Calculated properties

| Compound | Case | Functional | Remark | Isotropic part of the ⁸⁹Y hyperfine tensor [MHz] | Axial component b of the ⁸⁹Y hyperfine tensor (where A∥ = a + 2b) [MHz] |
|---|---|---|---|---|---|
| monoclinic HfO$_{2}$ | (Y$_\text{Hf}$ + Ta$_\text{Hf}$) complex, charge +1, spin 1/2, about C1 symmetry, nucleus: Y with 7 O at 2.16 to 2.37 Å, part of the defect, 2.37 Å from the atom with the most spin | DD-PBE0 on HSE06 geometries | the isotropic part lacks core polarization | 2.44 | -0.25 |
| bixbyite Y$_{2}$O$_{3}$ | (Zr$_\text{Y}$ + F$_\text{O}$) complex, charge -1, spin 1/2, on the Y site with 6 O at a mean 2.28 Å, about C1 symmetry, nucleus: Y with 6 O at 2.24 to 2.39 Å, 3.77 Å from the atom with the most spin | PBEsol on HSE06 geometries | hardly checked against measurements for such a metal; the orbital term is left out, and may be large; the isotropic part lacks core polarization | -28.2 | -2.81 |